{"formula": "alpha-Al2O3", "sg": "R-3c", "case": "C on O's site next to interstitial Cu, charge +1, spin 1, about C1 symmetry, nucleus: O with 4 Al at 1.84 to 2.03 Å, 2.58 Å from the atom with the most spin", "xc": "DFT-HSE06", "principal ¹⁷O hyperfine value (smallest in size) [MHz]": -11.8, "principal ¹⁷O hyperfine value (middle in size) [MHz]": -12.0, "principal ¹⁷O hyperfine value (largest in size) [MHz]": -25.0, "core-polarization part of the isotropic ¹⁷O hyperfine coupling [MHz]": 3.23}
{"formula": "wurtzite aluminium nitride", "sg": "P63mc", "case": "B_Al–H_i complex, N↑ − N↓ equivalent to 0 μB at q = +1 and 1 μB at q = 0", "xc": "DD-r2SCAN", "remark": "one charge is never the lowest (negative U)", "transition level above valence band (+1/0) [eV]": 4.84, "transition level below conduction band (+1/0) [eV]": 1.81}